With HSE06 (partly with r²SCAN force constants) + T-matrix and Boltzmann transport, we obtain for Ge on Sb's site in zinc-blende GaSb in F-43m (charge -1, no free-carrier scattering, 1e20 defects/cm³, 300 K, relaxation-time approximation) (remark: the same calculation in r2SCAN missed its lab check on dopants that give free carriers; the defect's scattering is probably a little low) a frequency at which the cumulative κL reaches 50% of its total of 1.2 THz and a MFP below which phonons contribute 50% of the lattice thermal conductivity of 650 nm.